DFT results

formula, system, method, remark, "ΔE_seg (bulk Ir substitutional reference, negative = exothermic segregation) [eV]"
Mn at the Σ3 symmetric tilt boundary with (112) boundary plane and [1-10] tilt axis in fcc Ir, "substituting for Ir 1.4 Å from the boundary plane, one solute atom per 0.72 nm²", r2SCAN, this method missed its lab check, 0.05